Computed values

| Formula | Space group | Functional | Result |
|---|---|---|---|
| cubic ZnHgYLa | F$\bar{4}$3m, no. 216 | PET-OMat-S (machine-learned potential) | polycrystalline shear modulus in the Voigt-Reuss-Hill approximation 19.53 GPa; Young's modulus (Voigt–Reuss–Hill average) 51.84 GPa; elastic stiffness constant C$_{11}$ 67.77 GPa; elastic stiffness constant C$_{12}$ 40.96 GPa; elastic stiffness constant C$_{44}$ 25.14 GPa; Poisson's ratio (Voigt–Reuss–Hill average) 0.327 |
| tetragonal RuTi$_2$B$_2$ | P4/mbm, no. 127 | DFT-HSE06 | DOS within ~0.2 eV of E$_F$ 0.119 states/eV per atom |
| ScAlGa | Cmcm | DFT-r2SCAN | D$_{calc}$ 4.327 g cm⁻³; average nearest-neighbour interatomic distance 2.685 Å; cell parameter a 3.943 Å; length of lattice vector b 9.924 Å; lattice constant c 5.557 Å; mean distance between the gallium site and the 9 closest atoms 2.771 Å |
| ZrTiTa2Si2 | P4mm | r2SCAN-L | DOS within ~0.2 eV of E$_F$ 0.473 states/eV per atom |